DFT results

compound	symmetry	case	functional	remark	energy of formation [eV]
InGa3Al3N7	R3m	neutral N vacancy (site 2 of 7), 42-atom cell, from the pure elements	SevenNet-l3i5+D3(BJ) (machine-learned potential)	-	3.24
ordered Sn$_{0.2}$Ge$_{0.8}$	C2/m	neutral Ge vacancy (site 4 of 4), 30-atom cell, Sn-rich growth conditions	PET-MAD-S 1.6 (machine-learned potential)	-	2.77
TaPt7	C2/m	neutral O interstitial, 32-atom cell, Ta-rich	r2SCAN	-	1.31
RbLuO$_2$	P6$_3$/mmc	neutral Li interstitial, 32-atom supercell, referenced to the pure elements	PBEsol	-	2.28
Be$_{17}$Ta$_2$	R-3m	neutral antisite Be on the Ta sublattice, 38-atom cell, Ta-rich growth conditions	rev-vdW-DF2	doubtful: it includes the strain energy of another functional's geometry	2.52
BiMn7O12	Cm	neutral Mn vacancy (site 3 of 5), 40-atom cell, from the pure elements	LDA	doubtful: it includes the strain energy of another functional's geometry	3.27
AcHgO$_6$I	P312	neutral H interstitial, 27-atom supercell, referenced to the pure elements	PBEsol	-	1.80
Mg$_4$Ta$_3$MnN$_8$	R-3m	neutral Mg vacancy (site 2 of 2), 32-atom supercell, referenced to the pure elements	r2SCAN	-	2.00
YCuAl	P-62m	neutral Al vacancy, 27-atom supercell, referenced to the pure elements	PBEsol	-	2.21
TiMoSeTe$_3$	P3m1	neutral Se vacancy (site 1 of 2), 36-atom supercell, referenced to the pure elements	optB88-vdW	doubtful: it includes the strain energy of another functional's geometry	3.01
AsTe2	P21	neutral Te vacancy (site 1 of 4), 36-atom cell, As-rich	HSE06+D3(BJ)	doubtful: it includes the strain energy of another functional's geometry	1.59
MgCdZnSe$_3$	P6$_3$mc	neutral H interstitial, 36-atom supercell, referenced to the pure elements	WC	doubtful: it includes the strain energy of another functional's geometry	1.87
Ag$_5$Cu$_2$	C2/m	neutral antisite Ag on the Cu sublattice, 35-atom cell, Cu-rich growth conditions	HSE06	doubtful: it includes the strain energy of another functional's geometry	0.10
Ba$_2$IrPt$_3$Ge$_4$	P-4m2	neutral Ba self-interstitial, 30-atom supercell, referenced to the pure elements	PET-OMAD-S (machine-learned potential)	-	3.87
Zr4AlGe7	C2	neutral Al-on-Ge antisite (site 5 of 5), 48-atom cell, from the pure elements	r2SCAN	-	0.15
YAgS$_2$	P-42$_1$m	neutral S vacancy, 32-atom supercell, referenced to the pure elements	HSE06	doubtful: it includes the strain energy of another functional's geometry	3.22